When rhombohedral Ba₃Nb₂O₈(011̄2) on top of rhombohedral RbNdSe₂(0001) is calculated with r²SCAN+rVV10, the W_sep is 0.661 J/m^2, the minimum atom–atom distance between film and substrate is 2.66 Å and the potential step due to the interface dipole is 1.99 eV.
We ran r²SCAN+rVV10 on Fm-3m Fe3Si(110) on Im-3m Li(110) and found that its W_sep is 2.06 J/m^2, its minimum atom–atom distance between film and substrate is 2.47 Å and its contact potential difference Φ(Fe₃Si) − Φ(Li) is 1.52 eV.
When Ag(111) on BeAl2O4(100) (olivine structure) is calculated with r²SCAN+rVV10 (remark: this method failed a lab check: a work of adhesion's change between two substrates), the W_sep is 1.14 J/m^2, the work of adhesion (limited to the metal's work of cohesion) is 1.14 J/m^2 and the Young contact angle θ_Y is 94.5 deg.
When cubic CoGa(110) on top of hexagonal MnTe(101̄2), fit 2 is calculated with r²SCAN+rVV10 (remark: this method failed a lab check: work of separation), the W_sep is 1.73 J/m^2.